Computed values

formula, symmetry, system, theory, remark, result
"interstitial Mg atom in amorphous hydrogenated silicon carbonitride, a-SiCN:H, containing 39 at.% H", -, "charge state 0, averaged over cells", PBEsol on r2SCAN geometries, not checked against measurements; the glass is a bond-switching model; a lower path may be missing, barrier to diffuse 10 Å from its lowest-energy site 2.42 eV
non-crystalline In–Ga–Zn oxide with [In]:[Ga]:[Zn] = 2:1:3, -, "O atom (bonded to 1 In and 3 Zn at 1.99 to 2.05 Å), no defects, quench #2", r2SCAN with semicore states, such values missed their lab check; a learned potential made the glass, ¹⁷O QCC (C_Q) -1.88 MHz
non-crystalline In–Ga–Zn oxide with [In]:[Ga]:[Zn] = 2:1:1, -, "In atom (bonded to 6 O; 3.44 Å from the defect) at interstitial H (charge +1; as a hydroxyl; nearest metals In at 2.4 Å, In at 2.5 Å, Ga at 2.6 Å, In at 2.8 Å and In at 3.0 Å)", HSE06 on r2SCAN geometries, "such values missed their lab check, which had only other elements; a learned potential made the glass", ¹¹⁵In C_Q 334 MHz
silicon carbide (SiC), "P6₃mc, #186", "H_i at the (0001) double Shockley stacking fault (2SSF) of type (6,2), 4H, Zhdanov sequence towards the Si face, q = +1", HSE06 on r2SCAN geometries (VASP), not checked against measurements; a relaxation didn't converge; uncertain by about 0.01 eV from the potential step across the fault, energy of segregation from the guest's lower-energy side of the polar fault to its preferred site within or next to the fault (negative when bound) 0.001 eV
dissociative electron attachment to gas-phase Co(SiH₃)(CO)₃ forming SiH₃⁻ and Co(CO)₃, -, -, B2GP-PLYP-D3(BJ)//ωB97X-D3(BJ), not checked against measurements; the double hybrid and the other functionals disagree; spin-contaminated, thermodynamic threshold energy at 0 K 2.89 eV
non-crystalline In–Ga–Zn oxide with [In]:[Ga]:[Zn] = 5:1:6, -, "O atom (bonded to 3 In and 1 Zn; 2.61 Å from the defect) at an O vacancy holding one H (charge -1; as H on metal; the missing O was bonded to 2 In and 2 Zn; nearest metals In at 1.6 Å, In at 1.9 Å, In at 2.5 Å, Zn at 2.5 Å and Zn at 2.8 Å)", DFT (r2SCAN), "such values missed their lab check; a learned potential made the glass; it may ionize in a larger cell; metals trap two of the electrons, and in HSE06 such forms are almost never as stable as charge +1; includes a lasting rearrangement of the glass", ¹⁷O QCC (C_Q) 2.79 MHz; EFG asymmetry parameter η 0.41
amorphous InGaZnO₄ cooled from the melt at 3 K/ps, -, "In atom (bonded to 5 O at 2.05 to 2.33 Å), no defects, quench #2", LAK on r2SCAN geometries, "such values missed their lab check, which had only other elements; a learned potential made the glass", ¹¹⁵In C_Q -180 MHz
"magnesium-doped TiO₂ in the rutile phase (1 Mg replacing Ti, 1 Mg interstitial, 16-f.u. cell)", -, "lowest-energy config. found, stress = 0, SG Cm", r2SCAN+rVV10, not checked against measurements; the rutile cell can't hold a distortion that may lower it, Mg-site ECoN 5.9; largest oxygen shift from the ideal position 0.21 Å